DFT results

With PET-OMat-S (machine-learned potential), we obtain for BiAlO₃ in R3m (-1.5% isotropic strain within the (0001) plane) a mean atomic volume of 11.2 A^3/atom. With PBE, we obtain for PbSi2Ge3 in P3m1 (+1.5% biaxial strain in the (0001) plane) a strain component in the direction normal to (0001) of -0.866 %. With rev-vdW-DF2, we obtain for ZnPtAgGa in F-43m a calculated bandgap of 0.00 eV. Calculations on MoWSe₆ in P4mm with HSEsol yield a calculated bandgap of 0.00 eV. With PBE, we obtain for GeWO₅ in I4mm a mean atomic volume of 16.6 A^3/atom. With PET-OMat-S (machine-learned potential), we obtain for BiCuSeO in P4/nmm (-1% isotropic strain within the (110) plane) (remark: without LO-TO splitting) a highest-frequency Γ mode without LO–TO splitting of 424 cm⁻¹. Calculations on SiGe in Imm2 (-0.5% biaxial strain in the (001) plane) with LDA yield a strain energy per atom of 0.534 meV per atom and a ⟨σ_∥⟩ (tension positive) of -0.798 GPa. With PET-OMAD-S (machine-learned potential), we obtain for CdZn5O6 in Pmm2 (+1.6% biaxial strain in the (001) plane) a strain energy per atom of 1.582 meV per atom and a ⟨σ_∥⟩ (tension positive) of 1.283 GPa. With r²SCAN, we obtain for SnGeSi₂O₈ in Imm2 (+1.5% strain along [010], no Poisson relaxation) a mean nearest-neighbor separation of 1.804 Å, a min. Ge–1NN distance of 1.879 Å and a longest Ge bond length in the first coordination shell of 1.931 Å. Calculations on Mo₂Ru₂CN₃ in P3m1 (at a pressure of 12 GPa) with r²SCAN yield a mean atomic volume of 9.9 A^3/atom. With r²SCAN, we obtain for a two-dimensional crystal of VSSe (same cell size and shape as MoSSe) a highest spin moment of any atom of 1.120 μB. With PET-OMAD-S (machine-learned potential), we obtain for kesterite Cu2ZnSnSe4 in I-4 (-1.5% uniaxial strain along [001]) a strain energy per atom of 0.589 meV per atom and a stress along the uniaxial loading direction (positive for tension) of -0.548 GPa.